{"compound": "a-SiC1.667N0.364 (ρ = 2.682 g/cm³)", "method": "r2SCAN+rVV10", "remark": "a learned potential made the glass; this method failed its lab check; its conductivities tend to be low", "thermal conductivity (Allen-Feldman, 300 K) [W m-1 K-1]": 1.22, "coefficient of thermal diffusivity at 300 K [mm²/s]": 0.607}
{"compound": "a-Sn–In–Zn–O (23.6 at.% Sn, 7.6 at.% In, 5.1 at.% Zn and 63.7 at.% O)", "method": "r2SCAN+rVV10", "remark": "a learned potential made the glass; this method failed its lab check; its conductivities tend to be low", "thermal conductivity (Allen-Feldman, 300 K) [W m-1 K-1]": 0.793, "coefficient of thermal diffusivity at 300 K [mm²/s]": 0.321}
{"compound": "amorphous Al64Y36 oxide", "method": "r2SCAN+rVV10", "remark": "a learned potential made the glass; this method failed its lab check; its conductivities tend to be low", "thermal conductivity (Allen-Feldman, 300 K) [W m-1 K-1]": 1.03, "coefficient of thermal diffusivity at 300 K [mm²/s]": 0.435}
{"compound": "a-GeSbSe (atomic ratio Ge:Sb:Se = 24:38:38)", "method": "r2SCAN+rVV10", "remark": "a learned potential made the glass; this method failed its lab check; its conductivities tend to be low", "thermal conductivity (Allen-Feldman, 300 K) [W m-1 K-1]": 0.161, "coefficient of thermal diffusivity at 300 K [mm²/s]": 0.118}
{"compound": "amorphous Ge35Te46Se19", "method": "r2SCAN+rVV10", "remark": "a learned potential made the glass; this method failed its lab check; its conductivities tend to be low", "thermal conductivity (Allen-Feldman, 300 K) [W m-1 K-1]": 0.135, "coefficient of thermal diffusivity at 300 K [mm²/s]": 0.110}
{"compound": "a-Sn–Zn–O (24 at.% Sn, 14.1 at.% Zn and 62 at.% O)", "method": "r2SCAN+rVV10", "remark": "a learned potential made the glass; this method failed its lab check; its conductivities tend to be low", "thermal conductivity (Allen-Feldman, 300 K) [W m-1 K-1]": 0.804, "coefficient of thermal diffusivity at 300 K [mm²/s]": 0.317}
{"compound": "amorphous Si73Al27 oxynitride with 43% N", "method": "r2SCAN+rVV10", "remark": "a learned potential made the glass; this method failed its lab check; its conductivities tend to be low", "thermal conductivity (Allen-Feldman, 300 K) [W m-1 K-1]": 1.22, "coefficient of thermal diffusivity at 300 K [mm²/s]": 0.585}
{"compound": "a-GeSbTe (atomic ratio Ge:Sb:Te = 42:27:31)", "method": "r2SCAN+rVV10", "remark": "a learned potential made the glass; this method failed its lab check; its conductivities tend to be low", "thermal conductivity (Allen-Feldman, 300 K) [W m-1 K-1]": 0.169, "coefficient of thermal diffusivity at 300 K [mm²/s]": 0.127}
{"compound": "a-Al–Ta–Te–O (11.1 at.% Al, 2.4 at.% Ta, 21.2 at.% Te and 65.2 at.% O)", "method": "r2SCAN+rVV10", "remark": "a learned potential made the glass; this method failed its lab check; its conductivities tend to be low", "thermal conductivity (Allen-Feldman, 300 K) [W m-1 K-1]": 0.551, "coefficient of thermal diffusivity at 300 K [mm²/s]": 0.266}
{"compound": "a-Si–Al–O (22.4 at.% Si, 13.1 at.% Al and 64.5 at.% O)", "method": "r2SCAN+rVV10", "remark": "a learned potential made the glass; this method failed its lab check; its conductivities tend to be low", "thermal conductivity (Allen-Feldman, 300 K) [W m-1 K-1]": 0.933, "coefficient of thermal diffusivity at 300 K [mm²/s]": 0.524}
{"compound": "a-SbTe (atomic ratio Sb:Te = 41:59)", "method": "r2SCAN+rVV10", "remark": "a learned potential made the glass; this method failed its lab check; its conductivities tend to be low", "thermal conductivity (Allen-Feldman, 300 K) [W m-1 K-1]": 0.161, "coefficient of thermal diffusivity at 300 K [mm²/s]": 0.141}
{"compound": "amorphous Al92Zr8 oxide", "method": "r2SCAN+rVV10", "remark": "a learned potential made the glass; this method failed its lab check; its conductivities tend to be low", "thermal conductivity (Allen-Feldman, 300 K) [W m-1 K-1]": 1.46, "coefficient of thermal diffusivity at 300 K [mm²/s]": 0.584}
{"compound": "a-Zr–O–N (38 at.% Zr, 34.1 at.% O and 27.9 at.% N)", "method": "r2SCAN+rVV10", "remark": "a learned potential made the glass; this method failed its lab check; its conductivities tend to be low", "thermal conductivity (Allen-Feldman, 300 K) [W m-1 K-1]": 1.04, "coefficient of thermal diffusivity at 300 K [mm²/s]": 0.430}
{"compound": "a-Si:H (93 at.% Si and 7 at.% H, ρ = 2.303 g/cm³)", "method": "r2SCAN+rVV10", "remark": "a learned potential made the glass; this method failed its lab check; its conductivities tend to be low", "thermal conductivity (Allen-Feldman, 300 K) [W m-1 K-1]": 0.721, "coefficient of thermal diffusivity at 300 K [mm²/s]": 0.422}
{"compound": "a-Zn–In–O (30.9 at.% Zn, 15.2 at.% In and 53.8 at.% O)", "method": "r2SCAN+rVV10", "remark": "a learned potential made the glass; this method failed its lab check; its conductivities tend to be low", "thermal conductivity (Allen-Feldman, 300 K) [W m-1 K-1]": 0.786, "coefficient of thermal diffusivity at 300 K [mm²/s]": 0.294}
{"compound": "amorphous In64Zn21Ga9Sn6 oxide", "method": "r2SCAN+rVV10", "remark": "a learned potential made the glass; this method failed its lab check; its conductivities tend to be low", "thermal conductivity (Allen-Feldman, 300 K) [W m-1 K-1]": 0.817, "coefficient of thermal diffusivity at 300 K [mm²/s]": 0.320}
{"compound": "amorphous Si87Mg13 oxynitride with 66% N", "method": "r2SCAN+rVV10", "remark": "a learned potential made the glass; this method failed its lab check; its conductivities tend to be low", "thermal conductivity (Allen-Feldman, 300 K) [W m-1 K-1]": 1.25, "coefficient of thermal diffusivity at 300 K [mm²/s]": 0.602}
{"compound": "a-SiB0.312C1.812 (ρ = 2.629 g/cm³)", "method": "r2SCAN+rVV10", "remark": "a learned potential made the glass; this method failed its lab check; its conductivities tend to be low", "thermal conductivity (Allen-Feldman, 300 K) [W m-1 K-1]": 1.29, "coefficient of thermal diffusivity at 300 K [mm²/s]": 0.617}
{"compound": "a-Zn–Ge–W–O (20.6 at.% Zn, 11.5 at.% Ge, 6.1 at.% W and 61.8 at.% O)", "method": "r2SCAN+rVV10", "remark": "a learned potential made the glass; this method failed its lab check; its conductivities tend to be low", "thermal conductivity (Allen-Feldman, 300 K) [W m-1 K-1]": 0.608, "coefficient of thermal diffusivity at 300 K [mm²/s]": 0.256}
{"compound": "a-GaSiTe (atomic ratio Ga:Si:Te = 30:11:59)", "method": "r2SCAN+rVV10", "remark": "a learned potential made the glass; this method failed its lab check; its conductivities tend to be low", "thermal conductivity (Allen-Feldman, 300 K) [W m-1 K-1]": 0.142, "coefficient of thermal diffusivity at 300 K [mm²/s]": 0.119}
{"compound": "a-La–Ba–Hf–O (31.1 at.% La, 7.4 at.% Ba, 2.5 at.% Hf and 59 at.% O)", "method": "r2SCAN+rVV10", "remark": "a learned potential made the glass; this method failed its lab check; its conductivities tend to be low", "thermal conductivity (Allen-Feldman, 300 K) [W m-1 K-1]": 0.680, "coefficient of thermal diffusivity at 300 K [mm²/s]": 0.341}
{"compound": "amorphous Sb54Ge7Te25Se14", "method": "r2SCAN+rVV10", "remark": "a learned potential made the glass; this method failed its lab check; its conductivities tend to be low", "thermal conductivity (Allen-Feldman, 300 K) [W m-1 K-1]": 0.161, "coefficient of thermal diffusivity at 300 K [mm²/s]": 0.130}
{"compound": "a-Si–Al–O (23.3 at.% Si, 12 at.% Al and 64.7 at.% O)", "method": "r2SCAN+rVV10", "remark": "a learned potential made the glass; this method failed its lab check; its conductivities tend to be low", "thermal conductivity (Allen-Feldman, 300 K) [W m-1 K-1]": 0.936, "coefficient of thermal diffusivity at 300 K [mm²/s]": 0.523}
{"compound": "a-Zn–Ga–O (27.3 at.% Zn, 18.2 at.% Ga and 54.5 at.% O)", "method": "r2SCAN+rVV10", "remark": "a learned potential made the glass; this method failed its lab check; its conductivities tend to be low", "thermal conductivity (Allen-Feldman, 300 K) [W m-1 K-1]": 0.774, "coefficient of thermal diffusivity at 300 K [mm²/s]": 0.295}
{"compound": "a-SiC:H (25 at.% Si, 52 at.% C and 23 at.% H, ρ = 2.574 g/cm³)", "method": "r2SCAN+rVV10", "remark": "a learned potential made the glass; this method failed its lab check; its conductivities tend to be low", "thermal conductivity (Allen-Feldman, 300 K) [W m-1 K-1]": 1.08, "coefficient of thermal diffusivity at 300 K [mm²/s]": 0.525}
{"compound": "a-InSbSe (atomic ratio In:Sb:Se = 6:13:81)", "method": "r2SCAN+rVV10", "remark": "a learned potential made the glass; this method failed its lab check; its conductivities tend to be low", "thermal conductivity (Allen-Feldman, 300 K) [W m-1 K-1]": 0.140, "coefficient of thermal diffusivity at 300 K [mm²/s]": 0.106}
{"compound": "a-Si–Nb–Ge–O (13.3 at.% Si, 10.1 at.% Nb, 8.2 at.% Ge and 68.4 at.% O)", "method": "r2SCAN+rVV10", "remark": "a learned potential made the glass; the cells have voids; this method failed its lab check; its conductivities tend to be low", "thermal conductivity (Allen-Feldman, 300 K) [W m-1 K-1]": 0.651, "coefficient of thermal diffusivity at 300 K [mm²/s]": 0.364}
{"compound": "a-GeS (atomic ratio Ge:S = 29:71)", "method": "r2SCAN+rVV10", "remark": "a learned potential made the glass; this method failed its lab check; its conductivities tend to be low", "thermal conductivity (Allen-Feldman, 300 K) [W m-1 K-1]": 0.197, "coefficient of thermal diffusivity at 300 K [mm²/s]": 0.157}
{"compound": "a-Zn–In–W–O (25.5 at.% Zn, 12.8 at.% In, 4.3 at.% W and 57.4 at.% O)", "method": "r2SCAN+rVV10", "remark": "a learned potential made the glass; this method failed its lab check; its conductivities tend to be low", "thermal conductivity (Allen-Feldman, 300 K) [W m-1 K-1]": 0.717, "coefficient of thermal diffusivity at 300 K [mm²/s]": 0.276}
{"compound": "amorphous Si38Ge31Se31", "method": "r2SCAN+rVV10", "remark": "a learned potential made the glass; this method failed its lab check; its conductivities tend to be low", "thermal conductivity (Allen-Feldman, 300 K) [W m-1 K-1]": 0.262, "coefficient of thermal diffusivity at 300 K [mm²/s]": 0.172}
{"compound": "a-GeAsTe (atomic ratio Ge:As:Te = 44:20:36)", "method": "r2SCAN+rVV10", "remark": "a learned potential made the glass; this method failed its lab check; its conductivities tend to be low", "thermal conductivity (Allen-Feldman, 300 K) [W m-1 K-1]": 0.171, "coefficient of thermal diffusivity at 300 K [mm²/s]": 0.125}
{"compound": "a-SiB0.314C1.314N0.229 (ρ = 2.866 g/cm³)", "method": "r2SCAN+rVV10", "remark": "a learned potential made the glass; this method failed its lab check; its conductivities tend to be low", "thermal conductivity (Allen-Feldman, 300 K) [W m-1 K-1]": 1.43, "coefficient of thermal diffusivity at 300 K [mm²/s]": 0.658}